Simulation summary

Q: What does DFT-r2SCAN give for 6R-CaGe2 (R-3m)?
A: The Ca 3d projected DOS at the Fermi level (states/eV per Ca atom) is 0.14, the Ge 4s projected DOS at the Fermi level (states/eV per Ge atom) is 0.021 and the Ge 4p projected DOS at the Fermi level (states/eV per Ge atom) is 0.055.

Q: What does DFT-r2SCAN give for PtRu (R-3m)?
A: The elastic constant C11 is 554 GPa, the elastic constant C12 is 206 GPa, the elastic constant C13 is 164 GPa, the elastic constant C33 is 462 GPa, the elastic constant C44 is 83.3 GPa and the elastic constant C14 is 18.0 GPa.

Task: estimate the r²SCAN+rVV10 result for Tl3Cd2Cl7 (Pbam).
Answer: main component Vzz of the EFG tensor at Cd -3.45 ×10²¹ V/m² and (Vxx − Vyy)/Vzz at the Cd site 0.60

Task: estimate the DFT-r2SCAN result for V3W3Al2 (Pmm2).
Answer: V-site μ_spin magnitude (incl. SOC) 0.16 μB and net spin moment μS from a spin-orbit calculation 0.61 μB per formula unit

Q: What does r²SCAN+rVV10 give for CsPdPS4 (I4/mcm)?
A: The mean Bader charge on cesium atoms is 0.84 e, the mean Bader charge on palladium atoms is 0.38 e, the mean Bader charge on phosphorus atoms is 1.54 e and the mean Bader charge on sulfur atoms is -0.69 e.

Task: estimate the DFT-r2SCAN result for Zn3Ga13 (Cm).
Answer: 3d orbital population per Zn atom (occupied states) 9.9, EF-referenced center of mass of the occupied Zn 3d partial DOS -7.79 eV, 4s orbital population per Ga atom (occupied states) 1.2, EF-referenced center of mass of the occupied Ga 4s partial DOS -5.76 eV, 4p orbital population per Ga atom (occupied states) 2.0 and EF-referenced center of mass of the occupied Ga 4p partial DOS -4.09 eV

Task: estimate the DFT-r2SCAN result for LaSr3 (P-6m2).
Answer: ρλ product along the least favorable axis 344 ×10⁻¹⁶ Ω m² and charge-current spin polarization Pj 96 %

Q: What does DFT-r2SCAN give for Sn4Cu4Zr3 (I-42m)?
A: The mean atomic volume is 21.1 Å³/atom.